Computed values

[r2SCAN] GaSb (F-43m), 90° Shockley partial, Burgers vector 1/6⟨112⟩, line along ⟨110⟩, glide plane (111), core structure: glide set, with the single-period reconstruction, dipole array with cores 21 Å apart (remark: not checked against measurements; the cell has little or no gap, so it may not be converged): minimum Ga-Sb bond length in the Sb core = 2.60 Å, maximum Ga–Sb bond length at the Sb core = 2.76 Å, homonuclear Sb-Sb bond length, Sb core = 3.10 Å